At the r²SCAN+rVV10 level, the reaction [C4H9S]* + Si(NCO)4 → NCO* + [C4H9S]Si(NCO)3 at a full inhibitor layer of butanethiol (bound by BuSH → C4H9S* + ½ H2; 6.1 per nm²), less one molecule per cell, on bare Cu(111) slab (surface cell area 1.48 nm²) shows a net Bader charge of the reacting Cu atom at the TS of 0.22 e, a net Bader charge of the reacting S atom at the TS of -0.74 e, a net Bader charge of the reacting Si atom at the TS of 3.12 e and a net Bader charge of the reacting N atom at the TS of -1.43 e.